DFT results

When Al<sub>5</sub>GaP<sub>5</sub>As in Cm is calculated with PET-OMat-S (machine-learned potential), the V/N is 21.3 Å³/atom.

Experimentally, unstrained KCN (Fm-3m) has a static permittivity of 6.15 (298 K, at 2 MHz). When KCN in Pmmn (+4.5% shear strain between [001] and [100]) is calculated with r2SCAN, the static relative permittivity is 4.4.

When LiNaSe in P4/nmm is calculated with PBEsol, the electron effective mass m* is 0.23 m0.

We ran RS-DDH on ordered Ba<sub>0.5</sub>Sr<sub>0.5</sub>O<sub>2</sub> in Cmmm and found that its computed direct band gap is 5.479 eV.

We ran PET-OMat-S (machine-learned potential) on ordered PbSe<sub>0.8</sub>Te<sub>0.2</sub> in R3m (in the Hg<sub>5</sub>Se<sub>4</sub>Te lattice) (remark: without LO-TO splitting) and found that its highest phonon wavenumber at q = 0 (without LO–TO splitting) is 171 cm-1.

When BiHfTi<sub>2</sub> in P4/mmm is calculated with r2SCAN, the density of states within about 0.2 eV of the Fermi energy is 1.020 states/eV per atom and the Fermi-surface average of v<sub>F</sub> is 2.572 10⁵ m/s.

When PtRh<sub>2</sub>Ru in P4/mmm is calculated with PBEsol, the Debye temperature (elastic) is 462.5 K.

When LaInGaAl2 in Cmcm is calculated with BEEF-vdW, the density of states within about 0.4 eV of the Fermi energy is 0.502 states/eV per atom.

We ran HSE06 on In<sub>3</sub>AlAsSb<sub>3</sub> in Pmm2 and found that its lowest optical phonon frequency at Γ (imaginary shown as negative) is 40.71 cm-1.

When VRuCoPt in P-1 is calculated with HSEsol, the computed band gap is 0.00 eV.

When Ni6HfAl in P-6m2 is calculated with PBEsol+DMFT, the maximum PM-phase persistent d-shell moment is 0.099 μB, the largest instantaneous d-shell magnetic moment is 1.005 μB and the quasi-particle mass in units of the bare band mass is 1.388.

We ran r2SCAN on Ga<sub>2</sub>In<sub>3</sub>As<sub>4</sub>Sb in R3m (biaxial ε<sub>∥</sub> = +1%, (0001) plane) and found that its strain perpendicular to the (0001) plane is -0.516 %.

We ran r2SCAN on Fr2ZnF5 in P4/mmm (-1% uniaxial strain along [110]) (remark: without LO-TO splitting) and found that its highest phonon wavenumber at q = 0 (without LO–TO splitting) is 474 cm-1.

When GaAl<sub>3</sub>Ca<sub>6</sub>As<sub>8</sub> in P1 is calculated with PBEsol, the V/N is 23.6 Å³/atom.

When CuAg<sub>2</sub>AsTe<sub>4</sub> in I-4 (biaxial ε<sub>∥</sub> = +2%, (110) plane) is calculated with PBEsol, the computed band gap is 0.00 eV.

We ran optB88-vdW on Au2InO4 in I41/a and found that its density of states within about 0.4 eV of the Fermi energy is 0.474 states/eV per atom.

When MgCdHgZnS4 in Pm is calculated with MACE-MPA-0 (machine-learned potential), the Voigt–Reuss–Hill shear modulus is 19.19 GPa, the Young's modulus E in the Hill approximation is 51.59 GPa, the Poisson's ratio from the Hill-averaged bulk and shear moduli is 0.344, the longitudinal wave velocity of the polycrystalline aggregate is 4.198 km/s, the isotropic aggregate V<sub>S</sub> is 2.047 km/s and the Debye temperature (elastic) is 237.2 K.

We ran rev-vdW-DF2 on SnHfS<sub>2</sub>Se<sub>2</sub> in P-3m1 (biaxial ε<sub>∥</sub> = -0.5%, (0001) plane) and found that its lowest optical phonon frequency at Γ (imaginary shown as negative) is 24.57 cm-1.

We ran r2SCAN on Sc<sub>3</sub>YC<sub>2</sub>Te<sub>2</sub> in P3m1 and found that its V/N is 19.3 Å³/atom.

We ran r2SCAN on AlGa<sub>3</sub>PAs<sub>3</sub> in Pmm2 (uniaxial strain ε = -1.5% along [010]) and found that its static relative permittivity is 12.0.

We ran r2SCAN on PbAgSeF in P4/nmm (biaxial ε<sub>∥</sub> = -0.5%, (001) plane) (remark: without LO-TO splitting) and found that its highest phonon wavenumber at q = 0 (without LO–TO splitting) is 256 cm-1.

When TlKS in P3m1 is calculated with PBEsol, the C<sub>13</sub> is 12.59 GPa, the C<sub>33</sub> is 27.81 GPa, the C<sub>44</sub> is 9.19 GPa, the Poisson's ratio from the Hill-averaged bulk and shear moduli is 0.293, the longitudinal wave velocity of the polycrystalline aggregate is 2.443 km/s and the isotropic aggregate V<sub>S</sub> is 1.322 km/s.

We ran r2SCAN on Al<sub>2</sub>Ru<sub>3</sub>W in P4/mmm (biaxial ε<sub>∥</sub> = -2%, (100) plane) and found that its computed band gap is 0.00 eV.

When Al<sub>2</sub>W<sub>2</sub>S<sub>7</sub>O in Imm2 is calculated with PBEsol, the highest Gamma-point phonon wavenumber of the calculated cell is 649.8 cm-1.